* Nb3Si2 in P4/mbm, Ag substituting for Si, 1 in 12: HSE03 density of states within about 0.4 eV of the Fermi level 0.427 states/eV per atom
* Ba2Ir2S3O in Pm, No. 6: HISS density of states within about 0.4 eV of the Fermi level 0.311 states/eV per atom
* Ta2NbB6 in P-31m, Pb substituting for Ta, 1 in 6: r2SCAN+SOC density of states within about 0.4 eV of the Fermi level 0.328 states/eV per atom
* intermetallic V6RhPt in Pm-3, No. 200, point defect Fe_Rh, 1 in every 4 substituted: DFT-PBEsol density of states within about 0.4 eV of the Fermi level 1.073 states/eV per atom
* hafnium selenide Hf5Se4 in I4/m, No. 87: DFT (r2SCAN) density of states within about 0.4 eV of the Fermi level 0.477 states/eV per atom
* lanthanum nickel germanide La3Ni3Ge2 in Cmcm, No. 63: HISS density of states within about 0.4 eV of the Fermi level 0.480 states/eV per atom
* Ti4C2SbP in P-6m2, No. 187, point defect Sn_Sb, 1 in every 4 substituted: DFT (LDA) density of states within about 0.4 eV of the Fermi level 0.466 states/eV per atom
* hafnium iridium silicide Hf2IrSi2 in C2/m, No. 12, point defect Al_Si, 1 in every 12 substituted: DFT-PBEsol density of states within about 0.4 eV of the Fermi level 0.353 states/eV per atom
* Co3Si in P63/mmc, V substituting for Si, 1 in 6: DFT (r2SCAN) density of states within about 0.4 eV of the Fermi level 1.054 states/eV per atom
* Y8As4PSe3 in R-3m, No. 166: HISS density of states within about 0.4 eV of the Fermi level 0.246 states/eV per atom
* chromium gallium carbide MAX phase: DFT (r2SCAN) density of states within about 0.4 eV of the Fermi level 0.816 states/eV per atom
* calcium bismuth arsenide Ca2BiAs in P4/mmm, No. 123, neutral point defect V_Bi, simulation box of 32 atoms: DFT (LDA) density of states within about 0.4 eV of the Fermi level 0.449 states/eV per atom
* Zr3GeN in Cmcm, No. 63, point defect Sc_Zr (14-fold site), 1 in every 18 substituted: AM05 density of states within about 0.4 eV of the Fermi level 0.498 states/eV per atom
* calcium palladium nickel arsenide Ca2PdNi3As4 in P-4m2, No. 115, neutral point defect Pd_Ca, simulation box of 30 atoms: HSEsol density of states within about 0.4 eV of the Fermi level 0.426 states/eV per atom
* Mo3VS6Se2 in Pm, No. 6, neutral point defect v_Se (next to 1 Mo and 2 V), simulation box of 24 atoms: TPSS (remark: doubtful: the average over energy may be far from the value at the Fermi level itself, and can even change the other way) density of states within about 0.4 eV of the Fermi level 0.226 states/eV per atom
* WTlOBr4 in C2/m, No. 12, neutral point defect V_Br (site 2 of 2), simulation box of 28 atoms: hybrid DFT (HSE06) density of states within about 0.4 eV of the Fermi level 0.407 states/eV per atom